{"compound": "CsYbS2", "space_group": "P63/mmc", "method": "r2SCAN+rVV10", "bulk modulus B0 [GPa]": 45}